Computed values

cubic TiC was studied in AM05, where its incompressibility equals 270 GPa. Measurements on it find a bulk modulus of 242 GPa (rock-salt). Within r2SCAN, HfVN2 in No. 123 (remark: not the ground state) is found to have a mean density of states in a window of roughly ±0.2 eV centred on EF of 0.348 states/eV per atom, a mean magnitude of the group velocity on the Fermi surface of 4.637 10⁵ m/s, a spin polarisation of the electronic states near the Fermi level of 45.82 % and a maximum local spin moment of 1.886 μ_B. Within PET-OMAD-S (machine-learned potential), Cs2AuInI6 in No. 123 is found to have an average volume per atom of 40 Å3/atom. Ru2Rh3Co3 in No. 156 (+2% isotropic strain within the (0001) plane) was studied in PBEsol, where its cell parameter a equals 2.688 Å, its lattice parameter c equals 16.46 Å, its crystallographic density Dx equals 11.09 g/cm3, its average nearest-neighbour interatomic distance equals 2.554 Å, its min. Co–1NN distance equals 2.528 Å and its longest Co–neighbour distance in the first coordination sphere equals 2.688 Å.